First-principles data

With harmonic transition-state theory on r2SCAN+rVV10//rev-vdW-DF2, we obtain for the reaction Ti(N(CH3)2)2Cl2* → Ti(N(CH3)2)Cl2* + N(CH3)2* on Al-terminated Al3Ti(110) precovered with 2.9 CH3CH(CH2)CH3 per nm² (supercell area of 1.4 nm²) (remark: the same calculation in rev-vdW-DF2 missed its lab check on clean surfaces' barriers; the layer rearranges into a higher form than its reference, and a lower one may exist; the search may have missed a lower arrangement of the layer; may be too fast, as any rise to the separated fragments isn't counted) a log10 of the forward rate constant in s⁻¹ (200 °C) of 5.7, a log10 of the forward rate constant in s⁻¹ (300 °C) of 7.1, a log10 of the forward rate constant in s⁻¹ (400 °C) of 8.1 and a log10 of the reaction probability per collision from the gas (300 °C, if the layer doesn't block it) of -4.9.
With rev-vdW-DF2, we obtain for the band of the antisymmetric C-H stretch of CH2 bonded to C and Ru (2 modes per cell) at the reacting site after the step Ru(dmbd)(CO)3 → Ru(dmbd)(CO)2* + CO* (dmbd = 2,3-dimethylbutadiene) on adsorbate-free W(110) (1.1 nm² surface cell) (remark: the product may have lower forms) a mean length of the stretching bonds of 1.093 Å.
Calculations on the Bi_N defect in tetragonal N3Ta4 (I4/mmm, tetragonal) (rocksalt superstructure with ordered vacancies, minimum over the inequivalent sites) with PBEsol on r2SCAN geometries (remark: not checked against measurements) yield a solution energy (against bulk Bi and N2) of 12.12 eV.
With r2SCAN on r2SCAN+rVV10 geometries, we obtain for a surface Cu atom (bonded to O; 3.0 Å below the adsorbate-free surface's top heavy atom; one of 3 alike) beside reacted GaEt3 (split into C4H10Ga (on O) and C2H5CuO (with CuO from the slab, with no bond to the surface)) on pristine Cu2O(111) (at a coverage of 0.81/nm²) (remark: another termination may be more stable; the surface is metastable, as it has a lower form; includes a rearrangement of the slab; other products may be lower) a Bader charge of Cu (ground state) of 0.24 e, a Bader charge of Cu (with the core hole, counting its charge) of 0.77 e and a range of the initial-state Cu 2p3/2 shifts over the like atoms (highest less lowest) of 0.19 eV.
Calculations on the H_i–F_O pair in α-BeO (charge -2, Cs symmetry, local vibrational mode: the 2nd highest of 3) with r²SCAN yield a share of the mode's kinetic energy (on the defect's H) of 0.96 and an angle of the motion from the c axis (for the defect's H) of 80 degrees.
Calculations on F on O's site in HfZrO4 (Pc) (polar orthorhombic phase, Hf and Zr in alternate (001) planes, charge 0, at a 3-fold site of O, C1 symmetry, atom: the defect's F, with 2 Zr, 1 Hf and 3 O as neighbours) with r²SCAN yield an on-site force constant (stiffest axis, with all other atoms held) of 12.2 eV/Å², an on-site force constant (middle axis, with all other atoms held) of 7.28 eV/Å² and an on-site force constant (softest axis, with all other atoms held) of 3.58 eV/Å².
Calculations on Cl-site P in free-standing BiOCl single layer with r2SCAN+rVV10+SOC (remark: the same atoms are lower as another defect; one charge is never the lowest in HSE06 (negative U); such values missed their lab check) yield a transition level above valence band (0/-1) of 1.63 eV, a transition level below conduction band (0/-1) of 1.21 eV and a transition level relative to the vacuum level (0/-1) of -6.10 eV.
With LAK on r2SCAN geometries, we obtain for an O atom (bonded to 2 In and 1 Ga; to 2 In and 2 Ga without the defect; 3.10 Å from the defect) at interstitial H (charge +1; as a hydroxyl; nearest metals Ga at 2.2 Å, Ga at 2.4 Å, Ga at 2.5 Å, In at 2.9 Å and Ga at 3.3 Å) in amorphous In-Ga oxide (In:Ga = 1:2) (remark: such values missed their lab check; a learned potential made the glass) a quadrupole coupling C_Q of ¹⁷O of 4.02 MHz.
With LAK on r2SCAN geometries, we obtain for a Zn atom (bonded to 4 O at 1.92 to 2.02 Å) (the lower in coupling of 2 such) in In-Zn-O in the amorphous phase (In:Zn at. ratio 1:3) (defect-free quenched configuration #6) (remark: such values missed their lab check; a learned potential made the glass) a quadrupole coupling C_Q of ⁶⁷Zn of 7.3 MHz.
Calculations on the Se_Si defect in zincblende Si0.5Ge0.5 (an ordered alloy, charge +1, spin 1/2, about Td symmetry, nucleus: Se with 4 Ge at 2.59 to 2.60 Å, part of the defect, 2.59 Å from the atom with the most spin) with r2SCAN on HSE06 geometries (remark: the isotropic part lacks core polarization; in a test radical the isotropic part was over 25% off the all-electron value) yield an isotropic ⁷⁷Se hyperfine coupling a of 1994 MHz and an axial ⁷⁷Se hyperfine coupling b (A∥ = a + 2b) of 0.00 MHz.
With harmonic transition-state theory on RPBE//rev-vdW-DF2, we obtain for the reaction SiF* → F* + Si* on Si-terminated tetragonal WSi2(112) precovered with 16.9 Si per nm² (supercell area of 1.24 nm²) (remark: the surface itself rearranges; the layer rearranges into a lower form than its reference; the layer has a lower arrangement that the search missed; counts from the reactant's rearranged layer) a log10 of the forward rate constant in s⁻¹ (200 °C) of -3.2, a log10 of the forward rate constant in s⁻¹ (300 °C) of -0.4 and a log10 of the forward rate constant in s⁻¹ (400 °C) of 1.5.
Calculations on interstitial H in non-crystalline In-Ti oxide of metal ratio In:Ti = 5:1 with HISS (remark: a learned potential made the glass; not checked against measurements; single trapped electrons weren't searched, and may be lower in hybrids) yield a standard deviation over sites of the transition level (+1/-1, counting only the hydride at -1) of 0.17 eV.